Task: estimate the DFT (r2SCAN) result for a Zn atom (bonded to 4 O; 3.32 Å from the defect) at an O vacancy (charge +2; the missing O was bonded to 2 In and 2 Zn; nearest metals Zn at 1.9 Å, Zn at 2.3 Å, In at 2.3 Å, In at 3.0 Å and Zn at 3.3 Å) in InGaZnO4 (amorphous, low density, 4.75 g/cm³) (remark: not checked against measurements; a learned potential made the glass; the structure isn't a minimum in HSE06; includes a lasting rearrangement of the glass; without the cell's charged background, about 0.2 eV higher per unit of positive charge; with the core hole its sign may differ).
Answer: Zn 1s binding energy shift without final-state effects, relative to the Zn average in the defect-free film 0.19 eV and ΔEB(Zn 1s, initial state) with respect to the same site in the defect-free cell -0.20 eV